Computed values

| compound | system | functional | remark | result |
|---|---|---|---|---|
| WBr5 + SiH2I2 → WBr4I + SiH2BrI (gas-phase ligand exchange) | - | r²SCAN-D4//ωB97X-D3(BJ) | not checked against measurements; strong spin-orbit coupling is left out | activation enthalpy at 298 K relative to the separated reactants on the doublet surface 57.5 kJ mol⁻¹ |
| reaction of WOF3I with HI to form WOF2I2 and HF in the gas phase | - | CCSD(T)//ωB97X-D3(BJ) | the same calculation in ωB97M-V missed its lab check on activation energies; its basis overbinds saddles with such heavy atoms, so the barrier is probably too low | Δ‡H at 298 K (singlet PES, referenced to separated reactants) 42.7 kJ mol⁻¹ |
| reaction of GeH(OH)3 with H2O to form Ge(OH)4 and H2 in the gas phase | - | r²SCAN-D4//ωB97X-D3(BJ) | the same calculation in ωB97M-V missed its lab check on activation energies | Δ‡H at 298 K (singlet PES, referenced to separated reactants) 124.9 kJ mol⁻¹ |
| gas-phase reaction Ru(cyclo[CHCHCHCHN])(EtCp) + Si(NH2)4 → Ru(cyclo[CHCHCHCHN])(NHSi(NH2)3) + EtCpH | second reactant: a molecular model of an amino group; surface modeled: silicon nitride; EtCpH: 1-ethylcyclopentadiene | r²SCAN-D4//ωB97X-D3(BJ) | not checked against measurements; the saddle lies below the separated products; another of the model's groups binds in the highest saddle, which may lie too low | Δ‡H at 298 K (singlet PES, referenced to separated reactants) 161.7 kJ mol⁻¹ |
| gas-phase protolysis SiH(N(CH3)2)3 + HI → SiI(N(CH3)2)3 + H2 | - | PW6B95-D3(BJ)//ωB97X-D3(BJ) | the same calculation in ωB97M-V missed its lab check on activation energies; a far lower saddle may exist | Δ‡H at 298 K (singlet PES, referenced to separated reactants) 95.4 kJ mol⁻¹ |
| SnH(CH3)3 + SiH4 → SnH2(CH3)2 + SiH3CH3 (gas-phase ligand exchange) | - | CCSD(T)//ωB97X-D3(BJ) | not checked against measurements; its basis overbinds saddles with such heavy atoms, so the barrier is probably too low | Δ‡H at 298 K (singlet PES, referenced to separated reactants) 259.5 kJ mol⁻¹ |
| homogeneous gas reaction Ta(CH3)3Cl2 + O → Ta(CH2)(CH3)2Cl2 + OH (abstraction by O) | - | r²SCAN-D4//ωB97X-D3(BJ) | the same calculation in ωB97M-V missed its lab check on activation energies; the saddle lies below the separated products | enthalpy of activation at 298 K (triplet pathway, from separated reactants) -172.5 kJ mol⁻¹ |
| gas-phase ligand exchange between Zr(N(CH3)2)4 and Si2H6 yielding Zr(N(CH3)2)3(SiH3) and SiH3N(CH3)2 | - | r²SCAN-D4//ωB97X-D3(BJ) | not checked against measurements | Δ‡H at 298 K (singlet PES, referenced to separated reactants) 45.6 kJ mol⁻¹ |
| the gas-phase protolysis MoBr4 + HCOOH → Mo(HCOO)Br3 + HBr | - | ωB97M-V//ωB97X-D3(BJ) | this method missed its lab check on activation energies | enthalpy of activation at 298 K (triplet pathway, from separated reactants) 26.4 kJ mol⁻¹ |
| SnH(CH3)3 + AlH3 → SnH2(CH3)2 + AlH2(CH3) (gas-phase ligand exchange) | - | r²SCAN-D4//ωB97X-D3(BJ) | not checked against measurements | Δ‡H at 298 K (singlet PES, referenced to separated reactants) 6.6 kJ mol⁻¹ |
| the gas-phase ligand exchange Cu(dmap)2 + SiH(CH3)3 → CuH(dmap) + Si(CH3)3(OCH(CH2N(CH3)2)(CH3)) | dmap: 1-dimethylamino-2-propoxide | ωB97M-V//ωB97X-D3(BJ) | not checked against measurements | activation enthalpy at 298 K relative to the separated reactants on the doublet surface 39.7 kJ mol⁻¹ |
| addition W((CH3)3CN)2(N(CH3)2)2(g) + NH3(g) → W((CH3)3CNH)((CH3)3CN)(N(CH3)2)2(NH2)(g) | - | ωB97M-V//ωB97X-D3(BJ) | not checked against measurements | Δ‡H at 298 K (singlet PES, referenced to separated reactants) 81.5 kJ mol⁻¹ |
| the gas-phase protolysis ReCl5 + N2H4 → Re(NH2NH)Cl4 + HCl | - | ωB97M-V//ωB97X-D3(BJ) | this method missed its lab check on activation energies; strong spin-orbit coupling is left out | enthalpy of activation at 298 K (triplet pathway, from separated reactants) -51.3 kJ mol⁻¹ |
| O-atom transfer IrH(PF3)3(g) + N2O(g) → IrH(O)(PF3)3(g) + N2(g) | - | PW6B95-D3(BJ)//ωB97X-D3(BJ) | the same calculation in ωB97M-V missed its lab check on activation energies; strong spin-orbit coupling is left out; a far lower saddle may exist | Δ‡H at 298 K (singlet PES, referenced to separated reactants) 162.8 kJ mol⁻¹ |
| reaction of HfFI3 with HF to form HfF2I2 and HI in the gas phase | - | PBE0-D3(BJ)//ωB97X-D3(BJ) | the same calculation in ωB97M-V missed its lab check on activation energies | Δ‡H at 298 K (singlet PES, referenced to separated reactants) -2.0 kJ mol⁻¹ |
| reaction of Rh(NH2)F5 with NH3 to form Rh(NH2)2F4 and HF in the gas phase | - | PBE0-D3(BJ)//ωB97X-D3(BJ) | the same calculation in ωB97M-V missed its lab check on activation energies; spin-contaminated | activation enthalpy at 298 K relative to the separated reactants on the doublet surface -11.1 kJ mol⁻¹ |